Simulation summary

transition-state theory on rev-vdW-DF2//r2SCAN+rVV10 predicts that the reaction O-H* + Ru(dmpd)2 → O-Ru(dmpd)* + Hdmpd (Ru(dmpd)2 = bis(2,4-dimethylpentadienyl)ruthenium) on amorphous SiO$_{2}$ with 4.1×10¹⁴ OH/cm² (1.45 nm² surface unit cell, gas-phase pressure of 10 Pa) (remark: not checked against measurements; one patch of a glass that a learned potential made; the slab has a lower form) has an E$_{a}$ for desorption of the gaseous product (Arrhenius, 250 °C) of 1.39 eV and a common logarithm of k$_{des}$ in s⁻¹ for the volatile product at 250 °C of 6.3.
transition-state theory on HSE06-D3(BJ)//r2SCAN+rVV10 predicts that the reaction N-H* + Hf(MeCp)2Me2 → N-Hf(MeCp)2Me* + CH4 (with that N pulled off the surface in the product's settled form, so that the unit has no bond to the surface; Hf(MeCp)2Me2 = dimethylbis(methylcyclopentadienyl)hafnium) on AlN(0001) with 75% of the surface Al atoms bearing NH$_{2}$ and 25% bearing NH$_{3}$ (1.00 nm² surface unit cell, gas-phase pressure of 10 Pa) (remark: not checked against measurements; a product has no bond to the surface, and might desorb; the polar slab has an unscreened field) has an E$_{a}$ for desorption of the gaseous product (Arrhenius, 250 °C) of 0.13 eV and a common logarithm of k$_{des}$ in s⁻¹ for the volatile product at 250 °C of 11.8.
transition-state theory on r2SCAN+rVV10 gives the reaction [C6H5N]H* + MoO2Cl2 → [C6H5N]MoO2Cl* + HCl at a full inhibitor layer of aniline (bound by aniline → C6H6N* + ½ H2; 2.0 per nm²) on clean Co(0001) (1.47 nm² surface unit cell, gas-phase pressure of 10 Pa) (remark: not checked against measurements; the separated products may be too high; with estimated vibrations) an E$_{a}$ for desorption of the gaseous product (Arrhenius, 400 °C) of 0.32 eV, a log10 of the prefactor of desorption of the gaseous product in s⁻¹ at 400 °C of 15.0 and a common logarithm of k$_{des}$ in s⁻¹ for the volatile product at 400 °C of 12.6.
transition-state theory on optB88-vdW//r2SCAN+rVV10 gives the reaction O-H* + RuCp2 → O-Ru(C5H5)* + CpH (RuCp2 = bis(cyclopentadienyl)ruthenium) on amorphous Ta2O5 with 4.7 OH per nm² (1.27 nm² cell, gas at 10 Pa) (remark: not checked against measurements; one patch of a glass that a learned potential made; the slab has a lower form) an E$_{a}$ for desorption of the gaseous product (Arrhenius, 250 °C) of 1.34 eV and a common logarithm of k$_{des}$ in s⁻¹ for the volatile product at 250 °C of 5.3.
transition-state theory on optB88-vdW//r2SCAN+rVV10 gives the reaction C5H9O2* + H2 → tBuCOOH + H* at a full inhibitor layer of pivalic acid (bound by tBuCOOH + OH* → C5H9O2* + H2O; 3.6 per nm²) on amorphous Al$_{2}$O$_{3}$ with 7.2×10¹⁴ OH/cm² (1.11 nm² surface unit cell, gas-phase pressure of 10 Pa) (remark: r2SCAN+rVV10 missed its lab check on layers' densities and losses; one patch of a glass that a learned potential made; the slab has a lower form) an E$_{a}$ for desorption of the gaseous product (Arrhenius, 250 °C) of 1.30 eV and a common logarithm of k$_{des}$ in s⁻¹ for the volatile product at 250 °C of 6.7.
transition-state theory on optB88-vdW//r2SCAN+rVV10 gives the reaction O-H* + HfCl4 → O-HfCl3* + HCl on hydroxylated m-HfO$_{2}$($\bar{1}$11) (2.3 terminal OH/nm², 2.3 bridging OH/nm²) (1.31 nm² surface unit cell, gas-phase pressure of 10 Pa) (remark: not checked against measurements; with estimated vibrations) an E$_{a}$ for desorption of the gaseous product (Arrhenius, 250 °C) of 0.57 eV and a common logarithm of k$_{des}$ in s⁻¹ for the volatile product at 250 °C of 10.9.
transition-state theory on r2SCAN+rVV10 gives the reaction OH* + Hacac → acac* + H2O (Hacac = acetylacetone (enol)) on amorphous TiO$_{2}$ with 4.1×10¹⁴ OH/cm² (1.46 nm² surface unit cell, gas-phase pressure of 10 Pa) (remark: not checked against measurements; one patch of a glass that a learned potential made; with estimated vibrations) an E$_{a}$ for desorption of the gaseous product (Arrhenius, 250 °C) of 1.15 eV, a log10 of the prefactor of desorption of the gaseous product in s⁻¹ at 250 °C of 16.3 and a common logarithm of k$_{des}$ in s⁻¹ for the volatile product at 250 °C of 5.3.
transition-state theory on rev-vdW-DF2//r2SCAN+rVV10 predicts that the reaction O-H* + Mo(NtBu)2(NMe2)2 → O-Mo(NtBu)2(NMe2)* + HNMe2 (Mo(NtBu)2(NMe2)2 = bis(tert-butylimido)bis(dimethylamido)molybdenum) on amorphous WO$_{3}$ surface bearing 4.1 OH groups per square nanometer, a model of the native oxide on W metal (1.46 nm² surface unit cell, gas-phase pressure of 10 Pa) (remark: not checked against measurements; a structure isn't fully relaxed; an upper limit; one patch of a glass that a learned potential made; other bonds change too; the product isn't quite the equation's) has an E$_{a}$ for desorption of the gaseous product (Arrhenius, 250 °C) of 1.19 eV and a common logarithm of k$_{des}$ in s⁻¹ for the volatile product at 250 °C of 8.4.
transition-state theory on HSE06-D3(BJ)//r2SCAN+rVV10 predicts that the reaction O-H* + MoOF4 → O-MoOF3* + HF on hydroxylated monoclinic ZrO2(-111), with 4.5 bridging OH per nm² (1.33 nm² cell, gas at 10 Pa) (remark: not checked against measurements; other bonds change too) has an E$_{a}$ for desorption of the gaseous product (Arrhenius, 250 °C) of 0.76 eV and a common logarithm of k$_{des}$ in s⁻¹ for the volatile product at 250 °C of 8.5.
transition-state theory on r2SCAN+rVV10 gives the reaction [C2F3O2]* + Ru(tmm)(CO)3 → [C2F3O2]Ru(tmm)(CO)2* + CO (Ru(tmm)(CO)3 = tricarbonyl(trimethylenemethane)ruthenium) at a full inhibitor layer of CF3COOH (bound by CF3COOH → C2O2F3* + ½ H2; 6.3 per nm²) on clean Ru(0001) (1.57 nm² surface unit cell, gas-phase pressure of 10 Pa) (remark: not checked against measurements; with estimated vibrations) an E$_{a}$ for desorption of the gaseous product (Arrhenius, 250 °C) of 0.18 eV, a log10 of the prefactor of desorption of the gaseous product in s⁻¹ at 250 °C of 14.6 and a common logarithm of k$_{des}$ in s⁻¹ for the volatile product at 250 °C of 12.9.
transition-state theory on HSE06-D3(BJ)//r2SCAN+rVV10 gives the reaction N-H* + SiMe2(C2H4CF3)(NMe2) → N-SiMe2(C2H4CF3)* + HNMe2 (SiMe2(C2H4CF3)(NMe2) = (dimethylamino)dimethyl(3,3,3-trifluoropropyl)silane) on amorphous Si$_{3}$N$_{4}$ surface with 4.3 NH$_{2}$ nm⁻² and 4.3 NH nm⁻² (1.16 nm² surface unit cell, gas-phase pressure of 10 Pa) (remark: not checked against measurements; its edge-sharing tetrahedra may be unusually reactive; one patch of a glass that a learned potential made; the slab has a lower form) an E$_{a}$ for desorption of the gaseous product (Arrhenius, 250 °C) of 0.37 eV and a common logarithm of k$_{des}$ in s⁻¹ for the volatile product at 250 °C of 12.5.
transition-state theory on rev-vdW-DF2//r2SCAN+rVV10 predicts that the reaction C6H6N* + H* → aniline at a full inhibitor layer of aniline (bound by aniline + OH* → C6H6N* + H2O; 4.2 per nm²) on Cu2O(100) with 5.6 bridging OH per nm² (a model of copper's native oxide) (1.43 nm² cell) (remark: r2SCAN+rVV10 missed its lab check on layers' densities and losses) has an E$_{a}$ for desorption of the gaseous product (Arrhenius, 250 °C) of 1.53 eV and a common logarithm of k$_{des}$ in s⁻¹ for the volatile product at 250 °C of 3.7.